DFT results

antipolar orthorhombic (Pbca) HfO2 with Lu on 6.25% of the cation sites and Nb on 6.25% of the cation sites, stress-free, one quasi-random Hf28Lu2Nb2O64 cell
functional: DFT (LDA)
remark: not checked against measurements
relative energy with respect to the ferroelectric Pca2_1 phase: -17.3 meV per formula unit